We ran transition-state theory on PBEsol with r2SCAN+rVV10's prefactor on a single Ag adatom at a close-packed step of Ag(100) (remark: the same calculation in r2SCAN+rVV10 missed its lab check on barriers) and found that its rate per path of hopping along the step's foot (25 °C) is 6.3e+06 s⁻¹, its rate per path of hopping along the step's foot (100 °C) is 8.4e+07 s⁻¹, its rate per path of hopping along the step's foot (250 °C) is 1.6e+09 s⁻¹ and its rate per path of hopping along the step's foot (400 °C) is 8.4e+09 s⁻¹.